When positive (interstitial-type) Frank partial with an As interstitial in silicon [Fd-3m, cubic] (Burgers vector 1/3⟨111⟩, line along ⟨110⟩, fault plane (111), core structure: 5/7 ring, with every atom fourfold, one defect per 15.4 Å of line) is calculated with r2SCAN meta-GGA (remark: this method missed its lab check), the defect–dislocation binding energy at midgap E_F, q = +1 at the core and q = 0 in the bulk, positive for attraction is 2.71 eV, the binding energy to the dislocation in charge state +1 (positive = attractive) is 2.95 eV, the binding energy to the dislocation in charge state 0 (positive = attractive) is 2.67 eV and the binding energy to the dislocation in charge state -1 (positive = attractive) is 2.61 eV. We ran RPBE on PBEsol geometries on Os on Ta's site at the 1/2⟨111⟩ 71° mixed dislocation in Ta [Im-3m] (Burgers vector 1/2⟨111⟩, line along ⟨111⟩, glide plane (110), one defect per 8.5 Å of line) (remark: the same calculation in r2SCAN missed its lab check) and found that its dislocation binding energy E_b (E_b > 0 means attraction) is 0.22 eV. When scandium on the silicon sublattice at the Si-core 30° Shockley partial dislocation in silicon carbide [F-43m, cubic] (Burgers vector 1/6⟨112⟩, line along ⟨110⟩, glide plane (111), core structure: glide set, with its core atoms paired along the line, one defect per 12.3 Å of line) is calculated with HSE06 on r2SCAN geometries (remark: the same calculation in r2SCAN missed its lab check in Si), the defect–dislocation binding energy at midgap E_F, q = +1 at the core and q = -1 in the bulk, positive for attraction is 1.79 eV and the binding energy to the dislocation in charge state -1 (positive = attractive) is 1.17 eV. We ran r2SCAN on PBEsol geometries on Nb_Al at the 60° 1/2⟨110⟩ dislocation in aluminum [Fm-3m, cubic] (b = 1/2⟨110⟩, ξ ∥ ⟨110⟩, (111) glide plane, defect repeated periodically every 8.5 Å along the line) (remark: this method missed its lab check; only the best place tried, as it's hardly bound or is repelled) and found that its dislocation binding energy E_b (E_b > 0 means attraction) is -0.01 eV. When Pt on Co's site at the basal ⟨a⟩ edge dislocation in Co [P63/mmc] (Burgers vector 1/3⟨11-20⟩, line along ⟨1-100⟩, glide plane (0001), one defect per 8.7 Å of line) is calculated with RPBE (remark: the same calculation in r2SCAN missed its lab check in other metals), the dislocation binding energy E_b (E_b > 0 means attraction) is 0.25 eV. When W-site Hf impurity at the edge dislocation (b = 1/2⟨111⟩) in tungsten [Im-3m, cubic] (b = 1/2⟨111⟩, ξ ∥ ⟨112⟩, (110) glide plane, defect repeated periodically every 7.7 Å along the line) is calculated with RPBE on PBEsol geometries (remark: the same calculation in r2SCAN missed its lab check), the dislocation binding energy E_b (E_b > 0 means attraction) is 1.04 eV. We ran r2SCAN meta-GGA on interstitial H at the 30° Shockley partial in C [Fd-3m] (Burgers vector 1/6⟨112⟩, line along ⟨110⟩, glide plane (111), core structure: glide set, with its core atoms paired along the line, one defect per 10.1 Å of line) (remark: this method missed its lab check in Si; the core shifts or is rebuilt, so it depends on the defects' spacing) and found that its binding energy to the dislocation in charge state 0 (positive = attractive) is 3.13 eV, its binding energy to the dislocation in charge state +1 (positive = attractive) is 2.54 eV and its binding energy to the dislocation in charge state -1 (positive = attractive) is 3.86 eV. We ran r2SCAN meta-GGA on Ni_In at the In core of the perfect 60° dislocation in indium phosphide [F-43m, cubic] (Burgers vector 1/2⟨110⟩, line along ⟨110⟩, glide plane (111), core structure: glide set, with a 5/7 ring and a single period, one defect per 16.7 Å of line) (remark: this method missed its lab check in Si) and found that its defect–dislocation binding energy at E_F = E_V + 0.22 eV, positive for attraction is 0.85 eV and its defect–dislocation binding energy at E_F = E_V + 0.89 eV, positive for attraction is 0.60 eV. We ran RPBE on PBEsol geometries on W on Ir's site at the 1/2⟨110⟩ 60° dislocation in Ir [Fm-3m] (Burgers vector 1/2⟨110⟩, line along ⟨110⟩, glide plane (111), one defect per 8.1 Å of line) (remark: the same calculation in r2SCAN missed its lab check in other metals) and found that its dislocation binding energy E_b (E_b > 0 means attraction) is 0.39 eV. We ran r2SCAN meta-GGA on interstitial Na at the threading mixed (a+c) dislocation in aluminum nitride [P63mc, hexagonal] (b = 1/3⟨11-23⟩, line direction [0001], slip plane (1-100), lowest-energy core found, one defect every 10.0 Å along the line) (remark: this method missed its lab check in Si; the core shifts or is rebuilt, so it depends on the defects' spacing; may not be converged with the cell's size) and found that its defect–dislocation binding energy at E_F = E_V + 0.9 eV, positive for attraction is 3.72 eV and its defect–dislocation binding energy at E_F = E_V + 3.58 eV, positive for attraction is 6.67 eV. We ran r2SCAN meta-GGA on Si_Ga at the perfect screw dislocation in gallium arsenide [F-43m, cubic] (Burgers vector 1/2⟨110⟩, line along ⟨110⟩, core structure: glide set, reconstructed with a double period, one defect per 16.0 Å of line) (remark: this method missed its lab check in Si) and found that its defect–dislocation binding energy at E_F = E_V + 0.14 eV, positive for attraction is 0.20 eV and its defect–dislocation binding energy at E_F = E_V + 0.79 eV, positive for attraction is 0.73 eV. We ran HSE06 on r2SCAN geometries on Na interstitial at the perfect screw dislocation in cadmium telluride [F-43m, cubic] (Burgers vector 1/2⟨110⟩, line along ⟨110⟩, core structure: shuffle set, in the middle of a six-membered ring, one defect per 18.5 Å of line) (remark: the same calculation in r2SCAN missed its lab check in Si; the core shifts or is rebuilt, so it depends on the defects' spacing) and found that its binding energy to the dislocation in charge state +1 (positive = attractive) is 0.27 eV. We ran r2SCAN meta-GGA on Se substituting for Ge at the Lomer dislocation in germanium [Fd-3m, cubic] (Burgers vector 1/2⟨110⟩, line along ⟨110⟩, glide plane (001), core structure: 5/7 ring, one defect per 16.1 Å of line) (remark: this method missed its lab check in Si; may be much too strong, as the cell's other dislocations add to the shear; the crystal between the cell's cores is strongly sheared) and found that its binding energy to the dislocation in charge state 0 (positive = attractive) is 1.30 eV. We ran HSE06 on r2SCAN geometries on Be_Ga at an (a+c)-type threading mixed dislocation in gallium nitride [P63mc, hexagonal] (b = 1/3⟨11-23⟩, line direction [0001], slip plane (1-100), lowest-energy core found, one defect every 10.4 Å along the line) (remark: the same calculation in r2SCAN missed its lab check in Si; may not be converged with the cell's size; the clean core glided as it trapped holes) and found that its defect–dislocation binding energy at E_F = E_V + 1 eV, positive for attraction is 1.93 eV and its defect–dislocation binding energy at E_F = E_V + 2.79 eV, positive for attraction is 1.67 eV. We ran HSE06 on r2SCAN geometries on germanium on the phosphorus sublattice at the P-core 30° Shockley partial dislocation in boron phosphide [F-43m, cubic] (Burgers vector 1/6⟨112⟩, line along ⟨110⟩, glide plane (111), core structure: glide set, with its core atoms paired along the line, one defect per 12.8 Å of line) (remark: the same calculation in r2SCAN missed its lab check in Si; includes the potential of a charged line, which depends on the cell) and found that its defect–dislocation binding energy at E_F = E_V + 0.16 eV, positive for attraction is 0.96 eV and its defect–dislocation binding energy at E_F = E_V + 1.68 eV, positive for attraction is 0.96 eV. We ran r2SCAN on PBEsol geometries on Rh_Au at the 60° 1/2⟨110⟩ dislocation in gold [Fm-3m, cubic] (b = 1/2⟨110⟩, ξ ∥ ⟨110⟩, (111) glide plane, defect repeated periodically every 8.7 Å along the line) (remark: this method missed its lab check in other metals) and found that its dislocation binding energy E_b (E_b > 0 means attraction) is 0.03 eV.